Q³ α-cristobalite SiO<sub>2</sub>(101) surface (4.9 SiOH nm⁻²), band of the antisymmetric C-H stretch of CH3 bonded to O (2 modes per cell) at the reacting site after the step O-H* + SiMe3(OMe) → O-SiMe2(OMe)* + CH4, in-plane cell area of 1.6 nm²
functional: PBEsol
remark: not checked against measurements; the product may have lower forms
infrared intensity (per cell, field normal to the surface): 1.3 km/mol